orthorhombic Y₂ScZn₆Al₆ (space group #69), +2.4% uniaxial strain along [001] by r2SCAN+rVV10 => average DOS within approximately ±0.4 eV of the Fermi level 0.273 states/eV per atom, energy difference ΔE with respect to the unstrained lattice 3.941 meV/atom, uniaxial stress (+ tensile, − compressive) 2.634 GPa
orthorhombic BaZnGa₂Ge (space group #22), I-4m2 order by DFT-PBEsol => average DOS within approximately ±0.4 eV of the Fermi level 0.309 states/eV per atom